Simulation summary

According to LDA, a nanosheet of GeBi₂Se₄ (remark: doubtful) has a work function of 5.78 eV.
According to LAK, PrRu₃C₂ [#191] (remark: doubtful: it includes the strain energy of another functional's geometry) has a formation energy of -0.07 eV per atom.
According to r²SCAN, InScN₂ [#156] (ordered, space group P3m1, 38% unlike pairs) has a formation energy of -1.00 eV per atom.
At the LDA level, SiGe₃O₈ [#71] (at 4.5 GPa) shows a calculated band gap of 2.22 eV.
Experiment gives HFeO2 (α (goethite), Pnma) an ordered moment of 4 μB (for Fe). According to WC, HFeO₂ [#63] (remark: not the ground state) has a density of states within about 0.2 eV of the Fermi level of 0.526 states/eV per atom, a spin polarisation near the Fermi level of -23.10 % and a largest spin moment on one atom of 3.433 μB.
According to HSE06@PBE, Cd₄Zn₂Se₃Te₃ [#8] has a calculated smallest direct gap of 1.171 eV.
At the GGA-PBEsol level, ZrN (zirconium(III) nitride) [#225] (constrained to the NbN lattice) (remark: without LO-TO splitting) shows a highest zone-center phonon of 613 cm⁻¹.
At the LDA level, FeTi₂S₄ [#12] ((001) plane strained biaxially by +1%) (remark: doubtful: the average over energy may be far from the value at the Fermi level itself, and can even change the other way) shows a density of states within about 0.2 eV of the Fermi level of 0.528 states/eV per atom.
At the HSE03 level, AlH₂F [#123] (constrained to the GaH₂F lattice) shows a calculated band gap of 2.54 eV.
At the SevenNet-0 (machine-learned potential) level, Na₂AgSbO₄ [#187] shows a lowest optical phonon at the zone centre (negative if imaginary) of 18.08 cm⁻¹.
At the PET-MAD-S 1.6 (machine-learned potential) level, HfPtSSe₃ [#156] (remark: doubtful: it includes the strain energy of another functional's geometry) shows a formation energy of -1.07 eV per atom.
According to PET-OMAD-S (machine-learned potential), beta-quartz silicon(IV) oxide has an energy relative to the P3121 structure of 8.83 meV/atom.
At the GGA-PBE level, Sc₄In₃N₇ [#166] (ordered, space group R3̄m, 29% unlike pairs) shows a volume of 12.2 Å³ per atom.
According to GFN1-xTB (tight binding), Ge7Si [Amm2] has a volume of 24.0 Å³ per atom.
At the optB88-vdW level, Ti2CuAl [Cmmm] (at 2 GPa) shows a density of states within about 0.2 eV of the Fermi level of 1.060 states/eV per atom and a mean Fermi velocity of 2.995 10⁵ m/s.
In the lab, (In0.25Ga0.75)2O3 (alloy) shows a band gap of 4.55 eV (PLD film). According to GGA-PBE, InGa3O6 [Cm] (+2.4% uniaxial strain along [001]) has a calculated band gap of 1.53 eV.
At the GGA-PBE level, TiCrSi4 [P2] shows a calculated gap between filled and empty bands at the mesh's k-points, which can be wider than the band gap (0 if under 0.1 eV) of 0.00 eV.
According to GGA-PBE, Al₂PAs [#156] (at 1 GPa) has a change in volume of -1.297 %.
At the GLLB-SC level, PbSiCS [#160] (at 2 GPa) (remark: doubtful) shows a hole mass (harmonic mean over directions) of 0.861 m_e.
According to GFN1-xTB (tight binding), GeSnSi4N8 [P1] (-2.4% uniaxial strain along [100]) has a calculated smallest direct gap of 2.425 eV.
According to GGA-PBE, Ru₅Pt [#187] ((0001) plane strained biaxially by +1.5%) has a strain normal to the (0001) plane of -0.931 %.
At the rev-vdW-DF2 level, WMoSe₄ [#164] shows a density of 8.002 g/cm³, a mean distance to the nearest neighbour of 2.540 Å, a lattice constant a of 3.302 Å, a lattice constant c of 26.18 Å and a mean distance from the Se site to its 3 nearest neighbours of 2.540 Å.
At the optB88-vdW level, TaMoS₂Te₂ [#156] shows a density of states within about 0.2 eV of the Fermi level of 0.594 states/eV per atom.
According to GGA-PBEsol, B2 CoAl [Pm-3m] has a volume of 11.3 Å³ per atom.